Calculated properties

crystal & symmetry & case & functional & remark & formation energy with Fermi level in mid gap [eV] & most stable charge with Fermi level in mid gap [e] & formation energy with Fermi level at valence band top (charge +1) [eV] & formation energy with Fermi level at valence band top (charge 0) [eV] & formation energy with Fermi level at valence band top (charge -1) [eV] \\
\hline
rhombohedral BaTiO3 & R3m & In on Ba's site, with the pure elements as reservoirs & DFT-HSE06 & not checked against measurements & 4.96 & 1 & 2.81 & 5.59 & 8.47 \\